HISS gives amorphous indium gallium oxide (1:1 In:Ga) with one O replaced by N (O site with initial bond lengths O–Ga 1.89, 1.92, 2.20 Å and O–In 2.16 Å, Fermi level at the CBM, chemical potentials from ½N<sub>2</sub> and ½O<sub>2</sub>) (remark: a learned potential made the glass; not checked against measurements, and a related check on crystals missed; one site in one model) a formation energy (charge -1) of 3.67 eV. HSE06 on r2SCAN geometries gives an O atom (bonded to 3 Ga; 2.37 Å from the defect) at an O vacancy (charge +2; the missing O was bonded to 3 Ga; nearest metals Ga at 2.0 Å, Ga at 2.1 Å, Ga at 2.7 Å, Ga at 3.0 Å and Ga at 3.0 Å) in amorphous Ga2O3 (remark: such values missed their lab check; a learned potential made the glass) a quadrupole coupling C_Q of ¹⁷O of 5.73 MHz. DFT (r2SCAN) gives an O atom (bonded to 3 In and 1 Zn at 1.99 to 2.17 Å) in amorphous In-Zn-O with In:Zn = 2:1 (no defects, quench #1) (remark: such values missed their lab check; a learned potential made the glass) a quadrupole coupling C_Q of ¹⁷O of 1.30 MHz and a field-gradient asymmetry η of 0.75. scalar-relativistic r2SCAN predicts that a neutral Cl atom interacting with a neutral Sn atom in vacuum (lowest-energy state found, classical scattering from the repulsive branch, Cl incident on Sn at rest, as a function of laboratory energy) (remark: not checked against measurements) has a nuclear stopping cross section (at 130 eV) of 199 eV Å², a nuclear stopping cross section (at 390 eV) of 355 eV Å², a nuclear stopping cross section (at 1299 eV) of 619 eV Å² and a nuclear stopping cross section (at 3896 eV) of 901 eV Å². DFT (r2SCAN) gives Al-for-Ru substitution at the Σ7 (321)[-111] STGB of CsCl-type RuAl (distance to GB plane 1.2 Å, Ru substituted, Γ = 1/1.00 nm⁻² (antisite atoms)) (remark: not checked against measurements) a segregation energy from a substitutional site in bulk RuAl (negative if bound) of -0.51 eV. RPBE-D3//r2SCAN+rVV10 predicts that HCl adsorbed on chlorinated rutile TiO<sub>2</sub>(110) with 2.6 terminal and 2.6 bridging Cl per nm² (molecular adsorption, coverage 0.87 nm⁻²) (remark: not checked against measurements; depends on the slab's thickness) has an adsorption energy (negative if bound) of -0.42 eV. HSE06-D3//r2SCAN+rVV10 gives acetylacetone (enol) adsorbed on bare bixbyite Y2O3(111) (coverage 0.52 per nm², reacted: split into C5H7O2 (on Y) and H (on O), 1 O-H bond opened) (remark: other products may be lower) a reactive adsorption energy from the gas (negative if exothermic) of -3.46 eV. B3LYP-D4/C-PCM gives the first transition state in the aqueous cleavage of the Ge-O bond of GeH(GeH3)2-OH (a cluster model of germanium) by HF with H3O⁺ (3 further explicit waters, etchant at 1 mol/L, its parts already together, associative path; at this point: Ge-F forms and H transfer) (remark: a structure keeps a stray imaginary mode) a Ge-O distance (bond to the leaving group) of 2.075 Å, a magnitude of the imaginary frequency of 126 cm-1, a Ge-F distance (forming bond) of 2.256 Å and an angle between the forming bond and the bond to the leaving group of 174 degrees. DFT (r2SCAN) gives a freestanding 1.77 nm (001) film of NbAs (niobium arsenide) in I4<sub>1</sub>md (12 atomic layers thick, inequivalent surfaces, Nb-terminated top covered by an ordered oxygen overlayer at 8.3 atoms nm⁻²) a relaxed interlayer spacing (layers 1 and 2 from the top) of 1.204 Å, a relaxed interlayer spacing (layers 2 and 3 from the top) of 1.913 Å and a relaxed interlayer spacing (layers 3 and 4 from the top) of 0.995 Å. r2SCAN+rVV10 gives an N atom (bonded to 2 Ta of the surface) of reacted NF3 (split into N (on Ta) and 3 × F (on Ta)) on structurally distorted (100)-oriented cubic TaN with a bare surface (0.65 nm⁻² coverage) (remark: the thin slab distorts; the surface is metastable, as it has a lower form; other products may be lower) a shortest bond length N-Ta (to the surface) of 1.83 Å, a longest bond length N-Ta (to the surface) of 1.92 Å and a height above the adsorbate-free surface's top heavy atom of 1.3 Å. B3LYP-D4/C-PCM predicts that the fifth transition state in the aqueous cleavage of the Si-O bond of SiF3-OB(OH)3⁻ (a cluster model of borosilicate glass) by HF (3 further explicit waters, etchant at 1 mol/L, associative path; at this point: Si-O breaks) has a Si-O distance (bond to the leaving group) of 2.819 Å and a magnitude of the imaginary frequency of 53 cm-1. r2SCAN-D4//ωB97X-D3(BJ) gives Ir(PF<sub>3</sub>)(g) dissociating to Ir(g) and PF<sub>3</sub>(g) (remark: not checked against measurements; includes a large, rough spin-orbit shift) a bond dissociation energy at 0 K of 2.83 eV. hybrid DFT (HSE06) gives chlorine incorporated in place of oxygen in an amorphous oxide of In, Ga and Zn in the atomic ratio 3:2:1 (O site, original bond lengths Ga–O 1.88 Å, Zn–O 1.98 Å, In–O 2.36 and 2.58 Å, E<sub>F</sub> at the CBM, referenced to ½Cl<sub>2</sub> and ½O<sub>2</sub>) (remark: a learned potential made the glass; not checked against measurements; one site in one model; includes a lasting rearrangement of the glass) a formation energy (charge -1) of 2.86 eV. DFT (r2SCAN) gives Lu<sub>3</sub>Ir in Pnma (lattice parameters ordered b > a > c) a lattice constant a of 7.081 Å, a lattice constant b of 8.821 Å and a lattice constant c of 6.281 Å. r2SCAN-D4//ωB97X-D3(BJ) gives SiHFCl → SiHCl + F (gas phase) (remark: not checked against measurements) a bond dissociation energy at 0 K of 5.39 eV. LAK on r2SCAN geometries gives an O atom (bonded to 1 In and 3 Zn; 3.86 Å from the defect) at interstitial H (charge +1; as a hydroxyl; nearest metals Ga at 2.4 Å, Zn at 2.5 Å, Zn at 2.6 Å, Zn at 2.8 Å and Ga at 2.9 Å) in amorphous In-Ga-Zn oxide (In:Ga:Zn = 1:1:2) (remark: such values missed their lab check; a learned potential made the glass) a quadrupole coupling C_Q of ¹⁷O of -0.66 MHz. r2SCAN-D4//ωB97X-D3(BJ) predicts that the gas-phase dissociative ionization e⁻ + InMe2(OSiH3) → InMe2⁺ + SiH3O + 2 e⁻ (remark: not checked against measurements) has a thermochemical threshold energy at 0 K of 9.99 eV. harmonic transition-state theory on optB88-vdW//rev-vdW-DF2 predicts that the decomposition of surface-bound SiH<sub>3</sub>SiH to surface-bound SiH<sub>3</sub> and SiH on silicon-terminated tetragonal MoSi<sub>2</sub>(112) (remark: the same calculation in rev-vdW-DF2 missed its lab check on barriers) has a log10 of the forward rate constant in s⁻¹ (200 °C) of 4.9, a log10 of the forward rate constant in s⁻¹ (300 °C) of 6.2 and a log10 of the forward rate constant in s⁻¹ (400 °C) of 7.1. scalar-relativistic PBE0 predicts that a neutral Be atom interacting with a neutral Cs atom in vacuum (ΔE = E<sub>pair</sub> − ΣE_atom, lowest electronic state identified) (remark: not checked against measurements) has an interaction energy (1.5 Å apart) of 10.65 eV, an interaction energy (1.6 Å apart) of 7.732 eV, an interaction energy (1.8 Å apart) of 4.425 eV, an interaction energy (2 Å apart) of 2.905 eV, an interaction energy (2.2 Å apart) of 1.756 eV and an interaction energy (2.4 Å apart) of 0.963 eV. LAK on r2SCAN geometries predicts that a Zn atom (bonded to 4 O; 3.04 Å from the defect) at an O vacancy (charge +2; the missing O was bonded to 3 In and 1 Ga; nearest metals In at 2.2 Å, Ga at 2.2 Å, In at 2.4 Å, In at 2.7 Å and Zn at 3.0 Å) in non-crystalline In–Ga–Zn oxide with [In]:[Ga]:[Zn] = 4:1:1 (remark: such values missed their lab check; a learned potential made the glass; includes a lasting rearrangement of the glass) has a quadrupole coupling C_Q of ⁶⁷Zn of 26.7 MHz. ωB97M-V/SMD//B3LYP-D4 predicts that the second intermediate in the aqueous cleavage of the Si-N bond of Si(OH)3-NHSi(OH)3 (a cluster model of silicon nitride) by OH⁻ (3 further explicit waters, etchant at 1 mol/L, associative path; at this point: adduct) has a Si-N Wiberg bond order (bond to the leaving group) of 0.37, an intrinsic atomic orbital charge on the central Si of 1.86 e and an intrinsic atomic orbital charge on the leaving N of -0.97 e. transition-state theory on r2SCAN+rVV10 predicts that the reaction Mo(CO)6 → Mo(CO)5* + CO* at a full inhibitor layer of (dimethylamino)trimethylsilane (bound by SiMe3(NMe2) → SiC5H14N* + ½ H2; 2.0 per nm²) on bare W(110) (1.48 nm² cell, gas at 10 Pa) (remark: not checked against measurements; from a constrained structure, not a true saddle; the inhibitors move aside, over an unknown barrier; the rate leaves out the wait in a deeper state, so may be far too fast; the top may be a constrained point on the way into the layer; with estimated vibrations) has a log10 of the prefactor of the reaction from the adsorbed state in s⁻¹ (250 °C) of 10.4, a log10 of the rate constant of the reaction from the adsorbed state in s⁻¹ (250 °C) of 12.1, a log10 of the reverse rate constant in s⁻¹ (250 °C) of -25.6 and a log10 of the reaction probability per collision (250 °C) of -1.0. DFT (r2SCAN) gives 1T-nickel ditelluride in P-3m1 (r2SCAN-relaxed structure) (remark: without dispersion, so weakly bound layers or chains may lie too far apart) a product ρλ of resistivity and mean free path (constant mean free path, along a) of 14.9 ×10⁻¹⁶ Ω m², a product ρλ of resistivity and mean free path (constant mean free path, along c) of 15.1 ×10⁻¹⁶ Ω m² and a product ρλ of resistivity and mean free path (constant mean free path, from the conductivity's mean over directions) of 15.0 ×10⁻¹⁶ Ω m². DFT-PBEsol predicts that β1-NiZn in P4/mmm (remark: not checked against measurements) has a Fermi surface area summed over both spins of 31.9 Å⁻², a mean Fermi velocity of 8.04 ×10⁵ m/s and a density of states at the Fermi level of 0.286 states/(eV atom).